First-principles data

Co₆BGa₂ (P6̄2m, #189), non-spin-polarized by LDA (remark: doubtful: it includes the strain energy of another functional's geometry) → E − E(FM start) 27.31 meV per Co atom
CoPd₄ intermetallic (I4/m, #87), alternating spin-up and spin-down (101) planes by r²SCAN (remark: doubtful: it includes the strain energy of another functional's geometry) → E − E(FM start) 349.1 meV per Co atom
CoGeO₃ (R32, #155), non-spin-polarized by rSCAN (remark: doubtful: it includes the strain energy of another functional's geometry) → E − E(FM start) 1216 meV per Co atom
Sc3Co2Ga (P4/mmm), spins alternating (110) planes by r²SCAN (remark: doubtful: it includes the strain energy of another functional's geometry) → E − E(FM start) 144.6 meV per Co atom
cobalt silicide Co₄Si (I4/m, #87), alternating spin-up and spin-down (001) planes by WC (remark: doubtful: it includes the strain energy of another functional's geometry) → E − E(FM start) 2.99 meV per Co atom
Co₆Sn₅Al intermetallic (Cmmm, #65), alternating spin-up and spin-down (001) planes by r2SCAN+rVV10 (remark: doubtful: it includes the strain energy of another functional's geometry) → E − E(FM start) 67.35 meV per Co atom
lanthanum cobalt phosphide LaCo₂P (Cmmm, #65), non-spin-polarized by r²SCAN (remark: doubtful: it includes the strain energy of another functional's geometry) → E − E(FM start) 22.77 meV per Co atom
Co2AgAl4 (R-3m), no spin by r2SCAN-L (remark: doubtful: it includes the strain energy of another functional's geometry) → E − E(FM start) 161.9 meV per Co atom
rubidium cobalt bismuth chloride RbCoBiCl₆ (P312, #149), alternating spin-up and spin-down (0001) planes by r²SCAN (remark: doubtful) → E − E(FM start) 0.16 meV per Co atom
cobalt germanide Co₃Ge (Cmcm, #63), non-spin-polarized by RPA@PBEsol (remark: doubtful: it includes the strain energy of another functional's geometry) → E − E(FM start) 143.6 meV per Co atom
CoAl₆ intermetallic (R3̄m, #166), alternating spin-up and spin-down (0001) planes by GGA-PBEsol (remark: doubtful: differences from other cells or methods may come from unequal k-meshes, smearings or other settings) → E − E(FM start) 22.20 meV per Co atom
CoZr4N5 (I4/m), no spin by rev-vdW-DF2 (remark: doubtful: it includes the strain energy of another functional's geometry) → E − E(FM start) 563.1 meV per Co atom